Simulation summary

| Formula | Symmetry | Case | Method | Result |
|---|---|---|---|---|
| low-temperature Mn4Al11 | - | - | DFT-r2SCAN | Wulff shape elongation 1.14; Wulff shape flatness 1.01; percentage of total facet area from the dominant form in the equilibrium morphology 14 %; surface energy weighted by Wulff facet area fractions 1.478 J/m2; formation energy of a 5 nm nanoparticle -0.056 eV/atom; equilibrium crystal shape (ECS) sphericity Ψ 0.95 |
| triclinic Y8MnAl7O24 | P-1 | - | r²SCAN0 | ρ_calc 5.48 g/cm3; decomposition energy (negative if stable) 12 meV per atom |
| orthorhombic Ba2CoO4 | Pnma | (001) surface | DFT-r2SCAN | specific surface energy 0.6 J/m2 |
| tetragonal W2CuAl5 | P-4m2 | - | r²SCAN+rVV10 | ρ_calc 8.21 g/cm3; decomposition energy (negative if stable) 0 meV per atom; E_coh 5.14 eV/atom; Fermi-level density of states 0.09 per eV per atom |
| RhZn8Si7Sb16 | I-4 | (114) surface | DFT-r2SCAN | specific surface energy 0.6 J/m2 |
| tetragonal HfTaVN | P4/nmm | - | DFT-r2SCAN | calculated band-gap energy 0.0 eV |
| orthorhombic TaNb2Mo2 | Cmcm | (151) surface | DFT-r2SCAN | work function φ 4.6 eV |
| monoclinic LiHf3As4 | P2/c | - | DFT-r2SCAN | total magnetic moment per atom 0.0 Bohr magnetons per atom |